First-principles data

We ran HSE06+SOC on GdNaSe$_2$ in R-3m, No. 166 (under biaxial strain of -2.4% in the (0001) plane) and found that its net moment is 1.74 μB per atom.